Simulation summary

ωB97X-D3(BJ) run on product complex of the gas-phase silylation Sc(Me-amd)3 + SiH4 → Sc(Me-amd)2(SiH3) + HMe-amd, singlet; HMe-amd: N,N'-dimethylacetamidine, Me-amd: N,N'-dimethylacetamidinate finished: r(Sc–N) of the scissile bond = 2.26 Å, MBO of the Sc–N bond that breaks in the reaction = 0.34, r(H–Si) of the scissile bond = 2.78 Å, MBO of the H–Si bond that breaks in the reaction = 0.02, Sc–Si distance (bond formed in the reaction) = 2.78 Å, Sc-Si MBO (bond formed on reaction) = 0.75